First-principles data

formula, space group, functional, result
orthorhombic Si2Sn2Zr5, #64, DFT-r2SCAN, states at the Fermi level per eV per atom of its element (Zr 4d) 0.86; states at the Fermi level per eV per atom of its element (Sn 5s) 0.019; states at the Fermi level per eV per atom of its element (Sn 5p) 0.23; states at the Fermi level per eV per atom of its element (Si 3p) 0.087
Zr3Ti2Si3, P63/mcm, DFT-r2SCAN, states at the Fermi level per eV per atom of its element (Zr 4d) 0.43; states at the Fermi level per eV per atom of its element (Ti 3d) 0.78; states at the Fermi level per eV per atom of its element (Si 3p) 0.055
monoclinic CaScY, #12, DFT-r2SCAN, states at the Fermi level per eV per atom of its element (Ca 3d) 0.40; states at the Fermi level per eV per atom of its element (Y 4d) 0.97; states at the Fermi level per eV per atom of its element (Sc 3d) 0.93
orthorhombic Ni2O8Sr3Y, #38, r2SCAN+U, states at the Fermi level per eV per atom of its element (Sr 4d) 0.005; states at the Fermi level per eV per atom of its element (Y 4d) 0.006; states at the Fermi level per eV per atom of its element (Ni 3d) 0.12; states at the Fermi level per eV per atom of its element (O 2p) 0.081
Sr2Pt3Zn5, Ibam, DFT-r2SCAN, states at the Fermi level per eV per atom of its element (Sr 4d) 0.53; states at the Fermi level per eV per atom of its element (Pt 5d) 0.21; states at the Fermi level per eV per atom of its element (Zn 3d) 0.010
tetragonal CoMgSn, #129, DFT-r2SCAN, states at the Fermi level per eV per atom of its element (Co 3d) 0.68; states at the Fermi level per eV per atom of its element (Sn 5s) 0.018; states at the Fermi level per eV per atom of its element (Sn 5p) 0.36
cubic MgPtRhZr, #216, DFT-r2SCAN, states at the Fermi level per eV per atom of its element (Zr 4d) 0.61; states at the Fermi level per eV per atom of its element (Rh 4d) 0.76; states at the Fermi level per eV per atom of its element (Pt 5d) 0.39
LuNiPb, P-62m, DFT-r2SCAN, states at the Fermi level per eV per atom of its element (Lu 5d) 0.34; states at the Fermi level per eV per atom of its element (Lu 4f) 0.001; states at the Fermi level per eV per atom of its element (Ni 3d) 0.30; states at the Fermi level per eV per atom of its element (Pb 6s) 0.025; states at the Fermi level per eV per atom of its element (Pb 6p) 0.22
LaCu2In2, C2/m, DFT-r2SCAN, states at the Fermi level per eV per atom of its element (La 5d) 0.89; states at the Fermi level per eV per atom of its element (La 4f) 0.091; states at the Fermi level per eV per atom of its element (Cu 3d) 0.089; states at the Fermi level per eV per atom of its element (In 5s) 0.060; states at the Fermi level per eV per atom of its element (In 5p) 0.52
tetragonal GaPd5Y, #123, DFT-r2SCAN, states at the Fermi level per eV per atom of its element (Y 4d) 0.48; states at the Fermi level per eV per atom of its element (Pd 4d) 0.11; states at the Fermi level per eV per atom of its element (Ga 4s) 0.070; states at the Fermi level per eV per atom of its element (Ga 4p) 0.37
tetragonal Bi2NbPd9, #123, DFT-r2SCAN, states at the Fermi level per eV per atom of its element (Nb 4d) 0.84; states at the Fermi level per eV per atom of its element (Pd 4d) 0.38; states at the Fermi level per eV per atom of its element (Bi 6s) 0.052; states at the Fermi level per eV per atom of its element (Bi 6p) 0.87
tetragonal As3AuLa2Rh4, #115, DFT-r2SCAN, states at the Fermi level per eV per atom of its element (La 5d) 0.32; states at the Fermi level per eV per atom of its element (La 4f) 0.062; states at the Fermi level per eV per atom of its element (Rh 4d) 0.47; states at the Fermi level per eV per atom of its element (Au 5d) 0.093; states at the Fermi level per eV per atom of its element (As 4s) 0.010; states at the Fermi level per eV per atom of its element (As 4p) 0.25
orthorhombic MoNbTi, #42, DFT-r2SCAN, states at the Fermi level per eV per atom of its element (Ti 3d) 1.49; states at the Fermi level per eV per atom of its element (Nb 4d) 0.88; states at the Fermi level per eV per atom of its element (Mo 4d) 0.69
hexagonal B2Fe13La3, #191, DFT-r2SCAN, states at the Fermi level per eV per atom of its element (La 5d) 0.34; states at the Fermi level per eV per atom of its element (La 4f) 0.066; states at the Fermi level per eV per atom of its element (Fe 3d) 0.57; states at the Fermi level per eV per atom of its element (B 2p) 0.22
orthorhombic In, #69, DFT-r2SCAN, states at the Fermi level per eV per atom of its element (In 5s) 0.10; states at the Fermi level per eV per atom of its element (In 5p) 0.34
monoclinic PuRb3S6U2, #12, r2SCAN+rVV10, states at the Fermi level per eV per atom of its element (U 6d) 0.13; states at the Fermi level per eV per atom of its element (U 5f) 0.50; states at the Fermi level per eV per atom of its element (Pu 6d) 0.075; states at the Fermi level per eV per atom of its element (Pu 5f) 1.21; states at the Fermi level per eV per atom of its element (S 3p) 0.029